Calculated properties

crystal  symmetry  functional  result
Sr4Te3S  Pm-3m  MACE-MPA-0 (machine-learned potential)  G_VRH 22.54 GPa; modulus of elasticity (Hill average) 56.23 GPa; frequency of the highest optical mode at Γ in the computed cell 134.8 cm^-1; mixing energy relative to SrTe and SrS in the Fm-3m structure 65.63 meV per atom; Poisson's ratio ν_H in the Hill approximation 0.248; isotropic aggregate V_P 3.881 km/s
CuAu-ordered AlInAs2  P-4m2  PBEsol  G_VRH 31.89 GPa; modulus of elasticity (Hill average) 81.93 GPa; mixing energy relative to InAs and AlAs in the F-43m structure 11.24 meV per atom; Poisson's ratio ν_H in the Hill approximation 0.285; isotropic aggregate V_P 4.713 km/s; transverse sound velocity v_t of the polycrystalline aggregate 2.586 km/s